DFT results

amorphous Si3N4 with 4.3 NH2 and 4.3 NH per nm², reaction N-[C6H12BO2]* + HfCl4 → N-HfCl3* + [C6H12BO2]Cl at a full inhibitor layer of pinacolborane (bound by HBpin + H* → BC6H12O2* + H2; 1.7 per nm²), 1.16 nm² cell, gas at 10 Pa by transition-state theory on rev-vdW-DF2//r²SCAN+rVV10 (remark: not checked against measurements; an unconfirmed saddle; its edge-sharing tetrahedra may be unusually reactive; one patch of a glass that a learned potential made; the slab has a lower form; with estimated vibrations) => common logarithm of the forward reaction rate coefficient (per second, from the adsorbed state) at 250 °C -3.4
hydroxylated m-ZrO₂(1̄11) with 4.5 bridging OH/nm², reaction Zr(NMe2)4 → Zr(NMe2)3* + NMe2* (Zr(NMe2)4 = tetrakis(dimethylamido)zirconium) at a full inhibitor layer of acetylacetone (enol) (bound by Hacac + OH* → C5H7O2* + H2O; 3.0 per nm²), 1.33 nm² cell, gas at 10 Pa by transition-state theory on rev-vdW-DF2//r²SCAN+rVV10 (remark: not checked against measurements; from a constrained structure, not a true saddle; with estimated vibrations) => common logarithm of the forward reaction rate coefficient (per second, from the adsorbed state) at 250 °C -33.0
pristine TiN(100), reaction InMe3 → C3H8In* + H* (by C-H scission, on the surface's metal atoms; InMe3 = trimethylindium) at a full inhibitor layer of butanethiol (bound by BuSH → C4H9S* + ½ H2; 5.6 per nm²), less one molecule per cell,, 1.78 nm² cell, gas at 10 Pa by transition-state theory on rev-vdW-DF2//r²SCAN+rVV10 (remark: not checked against measurements; from a constrained structure, not a true saddle; its electronic state is in doubt; the reference layer relaxed to a lower form; with estimated vibrations) => common logarithm of the forward reaction rate coefficient (per second, from the adsorbed state) at 250 °C -14.5
clean Pt(111) surface, reaction Ru(tmm)(CO)3 → Ru(tmm)(CO)2* + CO* (Ru(tmm)(CO)3 = tricarbonyl(trimethylenemethane)ruthenium) at a full inhibitor layer of acetic acid (bound by AcOH → C2H3O2* + ½ H2; 7.2 per nm²), 1.67 nm² cell, gas at 10 Pa by transition-state theory on optB88-vdW//r²SCAN+rVV10 (remark: not checked against measurements; from a constrained structure, not a true saddle; the inhibitors move aside, over an unknown barrier; with estimated vibrations) => common logarithm of the forward reaction rate coefficient (per second, from the adsorbed state) at 250 °C -23.1
clean Cu(111) surface, reaction HfCl4 → HfCl3* + Cl* at a full inhibitor layer of p-toluidine (bound by toluidine → C7H8N* + ½ H2; 4.0 per nm²), 1.48 nm² cell, gas at 10 Pa by transition-state theory on rev-vdW-DF2//r²SCAN+rVV10 (remark: not checked against measurements; from a constrained structure, not a true saddle; the inhibitors move aside, over an unknown barrier; the top may be a constrained point on the way into the layer; with estimated vibrations) => common logarithm of the forward reaction rate coefficient (per second, from the adsorbed state) at 250 °C 1.8
clean W(110) surface, reaction HfCp(NMe2)3 → Hf(C5H5)(NMe2)2* + NMe2* (HfCp(NMe2)3 = (cyclopentadienyl)tris(dimethylamido)hafnium) at a full inhibitor layer of (dimethylamino)dimethyl(octyl)silane (bound by SiMe2(nOct)(NMe2) → SiC11H26N* + CH3*; 1.3 per nm²), 1.48 nm² cell, gas at 10 Pa by transition-state theory on optB88-vdW//r²SCAN+rVV10 (remark: not checked against measurements; an unconfirmed saddle; the inhibitors move aside, over an unknown barrier; with estimated vibrations) => common logarithm of the forward reaction rate coefficient (per second, from the adsorbed state) at 250 °C -8.9
a-InGaZnO₄ with a surface OH coverage of 6.9 per nm², reaction [C6H5N]H* + Ru(EtCp)2 → [C6H5N]Ru(EtCp)* + EtCpH (Ru(EtCp)2 = bis(ethylcyclopentadienyl)ruthenium) at a full inhibitor layer of aniline (bound by aniline + OH* → C6H6N* + H2O; 4.3 per nm²), 1.16 nm² cell, gas at 10 Pa by transition-state theory on optB88-vdW//r²SCAN+rVV10 (remark: not checked against measurements; from a constrained structure, not a true saddle; its electronic state is in doubt; one patch of a glass that a learned potential made; the slab has a lower form; with estimated vibrations) => common logarithm of the forward reaction rate coefficient (per second, from the adsorbed state) at 250 °C -45.3
α-cristobalite SiO2(101) with 4.9 Si-H per nm², reaction Si-H* + Hf(MeCp)2Me(OMe) → Si-Hf(MeCp)2(OMe)* + CH4 (Hf(MeCp)2Me(OMe) = methoxo(methyl)bis(methylcyclopentadienyl)hafnium), 1.63 nm² cell, gas at 10 Pa by transition-state theory on HSE06-D3(BJ)//r²SCAN+rVV10 (remark: r2SCAN+rVV10 missed its lab check on sticking probabilities; with estimated vibrations) => common logarithm of the forward reaction rate coefficient (per second, from the adsorbed state) at 250 °C -7.0
m-HfO₂(1̄11) with surface hydroxyls present as bridging OH (2.3 nm⁻²) and terminal OH (2.3 nm⁻²), reaction [C6H6N]* + Ru(EtCp)2 → EtCp* + [C6H6N]Ru(EtCp) (Ru(EtCp)2 = bis(ethylcyclopentadienyl)ruthenium) at a full inhibitor layer of aniline (bound by aniline + OH* → C6H6N* + H2O; 4.6 per nm²), less one molecule per cell,, 1.31 nm² cell, gas at 10 Pa by transition-state theory on ωB97M-V//r²SCAN+rVV10 (remark: not checked against measurements; from a constrained structure, not a true saddle; with estimated vibrations) => common logarithm of the forward reaction rate coefficient (per second, from the adsorbed state) at 250 °C -49.3
pristine NiAl(110), reaction HfCl4 → HfCl3* + Cl* at a full inhibitor layer of butanethiol (bound by BuSH → C4H9S* + ½ H2; 6.5 per nm²), 0.92 nm² cell, gas at 10 Pa by transition-state theory on rev-vdW-DF2//r²SCAN+rVV10 (remark: not checked against measurements; an inhibitor lifts off the surface, over an unknown barrier; from a constrained structure, not a true saddle; includes a rearrangement of the surface; its electronic state is in doubt; the inhibitors move aside, over an unknown barrier; with estimated vibrations) => common logarithm of the forward reaction rate coefficient (per second, from the adsorbed state) at 250 °C -17.6
amorphous MoO₃ with 4.1 OH/nm² (model of the native oxide on Mo), reaction Ru(tmm)(CO)3 → Ru(tmm)(CO)2* + CO (Ru(tmm)(CO)3 = tricarbonyl(trimethylenemethane)ruthenium) at a full inhibitor layer of ethanol (bound by EtOH + OH* → C2H5O* + H2O; 3.4 per nm²), less one molecule per cell,, 1.46 nm² cell, gas at 10 Pa by transition-state theory on rev-vdW-DF2//r²SCAN+rVV10 (remark: not checked against measurements; from a constrained structure, not a true saddle; one patch of a glass that a learned potential made; with estimated vibrations) => common logarithm of the forward reaction rate coefficient (per second, from the adsorbed state) at 250 °C -0.6
clean Rh(111) surface, reaction Hf(NMe2)4 → Hf(NMe2)3* + NMe2* (Hf(NMe2)4 = tetrakis(dimethylamido)hafnium) at a full inhibitor layer of (dimethylamino)trimethylsilane (bound by SiMe3(NMe2) → SiC5H14N* + ½ H2; 2.0 per nm²), 0.99 nm² cell, gas at 10 Pa by transition-state theory on optB88-vdW//r²SCAN+rVV10 (remark: not checked against measurements; a surface atom is drawn up, over an unknown barrier; from a constrained structure, not a true saddle; its electronic state is in doubt; r2SCAN+rVV10's magnetism here may be an artefact; with estimated vibrations) => common logarithm of the forward reaction rate coefficient (per second, from the adsorbed state) at 250 °C -28.9